Calculated properties

RPBE on rescaled PBEsol geometries run on iridium (space group Fm3̄m, no. 225), ledge along [11̄2] on the (110)-oriented surface, vicinal model: unreconstructed (5 3 1̄), single-height steps, terrace width = 4.4 Å (remark: rough, as it depends on the slab's thickness; such dipoles came out smaller than the few measured ones) finished: step-induced dipole moment μ per edge repeat (μ > 0 lowers the work function) = -0.057 D
RPBE on rescaled PBEsol geometries run on platinum (space group Fm3̄m, no. 225), ledge along [011] on the (100)-oriented surface, vicinal model: unreconstructed (3 1̄ 1), single-height steps, terrace width = 4.2 Å (remark: rough, as it depends on the slab's thickness; such dipoles came out smaller than the few measured ones) finished: step-induced dipole moment μ per edge repeat (μ > 0 lowers the work function) = 0.040 D
LDA on rescaled PBEsol geometries run on Co (space group P63/mmc), step along [0001] on the (10-10) surface, unreconstructed, terrace ending in a close pair of planes, one layer high, from the vicinal (6-1-50) surface with terraces 13.5 Å wide, lowest-energy edge termination in PBEsol, whose least coordinated atom is Co with 7 neighbours (remark: such dipoles came out smaller than the few measured ones) finished: step-induced dipole moment μ per edge repeat (μ > 0 lowers the work function) = 0.180 D
r2SCAN+rVV10 on rescaled PBEsol geometries run on TiN (space group Fm-3m), B step (close-packed, with a triangular microfacet) on the Ti-ended (111) surface, unreconstructed, one layer high, from the vicinal (331) surface with terraces 6.0 Å wide, lowest-energy edge termination in PBEsol at midway chemical potentials, whose least coordinated atom is Ti with 3 neighbours, with 0.67 more N atoms per period than the crystal and its terraces would have (remark: run without spin, though a magnetic state lies lower; such dipoles came out smaller than the few measured ones) finished: step-induced dipole moment μ per edge repeat (μ > 0 lowers the work function) = 0.467 D
RPBE on rescaled PBEsol geometries run on W (space group Im-3m), step along [01-1] (that of faces tilted towards (111)) on the (211) surface, unreconstructed, one layer high, from the vicinal (322) surface with terraces 9.1 Å wide (remark: such dipoles came out smaller than the few measured ones) finished: step-induced dipole moment μ per edge repeat (μ > 0 lowers the work function) = 0.166 D